First-principles data

At the PBEsol ΔSCF on r2SCAN+rVV10 geometries level, an N atom (bonded to 2 C and Mo; N-C 1.45 to 1.46 Å, N-Mo 2.00 Å) of intact adsorbed Mo(NMe2)4 on (2×2)-O_hcp/Ru(0001) at θ_O = 0.25 (adsorption density 0.99 nm⁻²) (remark: its lab check passed, but had no case like this; partly dissociated, with a bond stretched by over 18%) shows a N 1s binding energy (referenced to the Fermi level, calibrated to one measured line) of 398.05 eV.

At the rev-vdW-DF2//r2SCAN+rVV10 level, the ligand transfer F* + AlCl(CH3)2 → Cl* + AlF(CH3)2, which hands Cl to a top Al atom (originally bonded to 3 O and 3 F; already with 1 Cl in place of as many F) on fluorinated α-Al₂O₃(0001), θ(F) = 15.3 nm⁻² (periodic surface cell, 1.37 nm² in area) (remark: r2SCAN+rVV10 missed its lab check on barriers; a lower path may exist; a surface atom is also pulled from its site; the product has a lower form) shows an effective barrier including desorption, defined as the largest rise from any state to a later state of 2.11 eV.

At the scalar-relativistic r2SCAN level, a two-atom system of uncharged Ca and Co in free space (most stable electronic state found) shows an ε_HOMO(R = 0.2 Å) of -4.48 eV, an ε_HOMO(R = 0.25 Å) of -3.28 eV, an ε_HOMO(R = 0.3 Å) of -4.11 eV, an ε_HOMO(R = 0.35 Å) of -3.76 eV, an ε_HOMO(R = 0.4 Å) of -3.66 eV and an ε_HOMO(R = 0.45 Å) of -3.90 eV.

According to ωB97X-D3(BJ), gaseous Si(OEt)2⁺ (doublet, cation of: diethoxosilicon) has a ZPE correction of 3.890 eV.

According to HSE06, a near-interface O vacancy with 2 N substituted for 2 O beside it, for amorphous Al₂O₃ on amorphous InGaZn₄O₇ (within non-crystalline Al₂O₃, 0.2 Å from interface no. 1) (remark: one site in one model) has a net spin magnetic moment in charge state +2 of 0.00 Bohr magnetons.

At the transition-state theory on r2SCAN+rVV10 level, the reaction [C2H3O2]* + MoCl5 → Cl* + [C2H3O2]MoCl4* at a full inhibitor layer of acetic acid (bound by AcOH → C2H3O2* + ½ H2; 6.8 per nm²) on pristine Co(0001) (1.47 nm² surface unit cell, gas-phase pressure of 10 Pa) (remark: not checked against measurements; a chelated product may be lower; a product has no bond to the surface, and might desorb; an unconfirmed saddle; each molecule is taken to wait as the bound ion; with estimated vibrations) shows a log10 of the reverse rate constant in s⁻¹ at 400 °C of -1.2.

At the rev-vdW-DF2 level, Ni in place of one Si atom 1.9 Å below the Si-terminated TaSi2(10-12) surface shows a vertical offset of Ni above the highest atoms of the clean substrate of -2.02 Å, a distance of Ni from the ideal lattice position of 0.14 Å, a r(Ni–nearest Si) of 2.38 Å, a r(Ni–nearest Ta) of 2.63 Å, a partial charge on Ni from Bader analysis of -0.55 e and a maximum host-atom displacement of 0.28 Å.

At the r2SCAN level, an O atom (bonded to 3 In and 1 Zn; 2.94 Å from the defect) at interstitial H (charge -1; as a hydroxyl; nearest metals Zn at 2.3 Å, Zn at 2.4 Å, In at 2.5 Å, In at 2.7 Å and In at 3.3 Å) in a-In–Ga–Zn–O with cation ratio In:Ga:Zn = 2:1:2 (remark: such values missed their lab check; a learned potential made the glass; metals trap two of the electrons, and in HSE06 such forms are almost never as stable as charge +1; includes a lasting rearrangement of the glass) shows a NQCC C_Q for ¹⁷O of 1.54 MHz and a quadrupolar asymmetry parameter η_Q of 0.63.